Calculated properties

When the reaction O-H* + Si(OEt)4 + H2O → O-Si(OEt)3* + EtOH + H2O (first ligand exchange) on α-cristobalite SiO2(101) with 4.9 single silanols per nm² (1.63 nm² cell) is calculated with r2SCAN+rVV10, the ΔZPE (adsorbed reactants → transition state) is -0.12 eV, the zero-point energy of the transition state relative to that of the isolated reactants is 0.00 eV, the zero-point correction to the co-adsorption energy of both molecules before reaction is 0.12 eV and the ZPE contribution to ΔE_rxn (separated products relative to separated reactants) is 0.00 eV. We ran r2SCAN+rVV10 on the etch step I(g) → I (on the site's own Ge), with none of the surface's bonds parted (the first reaction of I• near the Ge-Ge back bond of (*Ge)3GeI) on Ge(111) with one H on each top Ge atom (1.25 nm^2 surface supercell) (remark: its electronic state is in doubt; the saddle may be that of another motion) and found that its ΔZPE of activation from the adsorbed state is -0.01 eV. We ran r2SCAN+rVV10 on the reaction Si-H* + Y(MeCp)3 → Si-Y(MeCp)2* + MeCpH (ligand exchange on a hydrogen-ended surface) on H-saturated Si(100)-2×1 (two H per dimer, one on each Si) (slab area 1.18 nm² per cell) and found that its ΔZPE (adsorbed reactants → transition state) is -0.02 eV, its zero-point energy of the transition state relative to that of the isolated reactants is -0.03 eV, its ZPE correction to the pre-reaction adsorption energy is -0.01 eV and its ZPE contribution to ΔE_rxn (separated products relative to separated reactants) is 0.02 eV.